First-principles data

crystal	space group	case	method	remark	result
ZrSnS2Te2	P3m1	W substituting for Sn (next to 6 Te), 1 in 8	DFT-HSE06	doubtful: it includes the strain energy of another functional's geometry	substitutional energy 0.9 eV
Ru6CoCuAl8	P4/mmm	neutral Ru vacancy (site 4 of 4), 32-atom cell	DFT-HSE06	doubtful	DOS within ~0.4 eV of EF 0.300 states/eV per atom